First-principles data

We ran r2SCAN+rVV10 on the band of the O-H stretch of weakly hydrogen-bonded OH bonded to Hf and Si (one mode per cell) at the reacting site after the step B-O-H* + HfCl4 → B-O-HfCl3* + HCl (earlier: BCl3 binds at O-H and loses Cl as HCl, then H2O replaces the grafted group's Cl with OH, releasing HCl (twice)) on α-cristobalite SiO$_{2}$(101) slab bearing 4.9 single silanols (≡Si-OH) per square nanometer of surface (supercell cross-section 1.6 nm²) (remark: such values missed their lab check in r2SCAN+rVV10; the product may have lower forms) and found that its harmonic wavenumber is 3598 1/cm and its harmonic frequency of the deuterated isotopologue (D replacing H) is 2619 1/cm.